We ran r2SCAN+rVV10 on cubic sodium thioantimonate and found that its net moment is 0.00 μB/atom.
When palmierite-type strontium orthovanadate is calculated with r2SCAN, the net moment is 0.00 μB/atom.
When selenium dioxide (Cccm, #66) is calculated with r2SCAN+rVV10, the net moment is 0.00 μB/atom.
When CsGdTe4 (cesium gadolinium telluride) (P4/nbm, #125) is calculated with r2SCAN, the net moment is 0.00 μB/atom.
We ran r2SCAN on La2Bi2Ti3O12 (lanthanum bismuth titanium oxide) (Imm2, #44) and found that its net moment is 0.00 μB/atom.
When MoBe2B (molybdenum beryllium boride) (R-3m, #166) is calculated with PBE, the net moment is 0.00 μB/atom.
When BaNiGe (barium nickel germanide) (Pnma, #62) is calculated with r2SCAN+rVV10, the net moment is 0.00 μB/atom.
We ran r2SCAN on SrAg3O4 (strontium silver oxide) (Pm-3n, #223) and found that its net moment is 0.00 μB/atom.
When Ti2Ge3O10 (Cm, #8) is calculated with PBEsol, the net moment is 0.00 μB/atom.
We ran HSE06+D3 on Pd2PtS6 (P-1) and found that its net moment is 0.00 μB/atom.
We ran PBE on TlPbGaF6 (thallium lead gallium fluoride) (P3, #143) and found that its net moment is 0.00 μB/atom.
We ran HSE06 on BaAg2SiS4 (I-42m, #121) and found that its net moment is 0.00 μB/atom.
We ran PBE on LiYAs (lithium yttrium arsenide) (P6_3/mmc, #194) and found that its net moment is 0.00 μB/atom.
We ran r2SCAN+U on KScV3O5 (potassium scandium vanadium oxide) (Pm, #6) and found that its net moment is 0.00 μB/atom.
We ran r2SCAN+rVV10 on TlLaO2 (R-3m) and found that its net moment is 0.00 μB/atom.
When Li2PdSb2 (lithium palladium antimonide) (P2_1/c, #14) is calculated with r2SCAN+rVV10, the net moment is 0.00 μB/atom.
When full-Heusler AlFeCo2 is calculated with r2SCAN, the net moment is 1.25 μB/atom. In experiments on it, the saturation moment per atom is 1.32 μB (low temperature compared to Tc, SQUID magnetometry).
We ran PBE on MnZn3 (P4/mmm) and found that its net moment is 0.00 μB/atom.
We ran r2SCAN on Na2LiFe2O5 (sodium lithium iron oxide) (P1, #1) and found that its net moment is 0.10 μB/atom.
We ran r2SCAN on ScZr2CS2 (R-3m) and found that its net moment is 0.00 μB/atom.
We ran r2SCAN on BaSn5 (P6/mmm) and found that its net moment is 0.00 μB/atom.
When TlInSnS4 (P2/m) is calculated with r2SCAN+rVV10, the net moment is 0.00 μB/atom.
When tin (C2/m, #12) is calculated with r2SCAN, the net moment is 0.00 μB/atom.
We ran rev-vdW-DF2 on mercuric chloride (Pnma, #62) and found that its net moment is 0.00 μB/atom.